{"compound": "V2Pt", "space_group": "P63/mmc", "method": "DFT-PBE", "max. atomic moment [μB]": 1.12, "μ_0M_s [T]": 0.00, "abs(P(E_F)) [%]": 0.0, "lowest energy among non-FM spin configurations, referenced to FM [meV per magnetic atom]": -46}
{"compound": "KCuMn2F6", "space_group": "R32", "method": "DFT-r2SCAN", "max. atomic moment [μB]": 4.17, "μ_0M_s [T]": 0.00, "lowest energy among non-FM spin configurations, referenced to FM [meV per magnetic atom]": -41}